DFT results

Calculations on the Cl-F pair (Cl off-centre on a vacant Ru site and F off-centre on a vacant Ru site) in Ru [P63/mmc] (96-site supercell, 4.37 Å apart, on lattice sites 4.27 Å apart, sharing no host neighbours, Cl beside 3 Ru, F beside 3 Ru) with DFT-r2SCAN yield a minimum F-Ru distance of 2.15 Å and a distance of the fluorine atom from its nominal lattice position of 0.74 Å.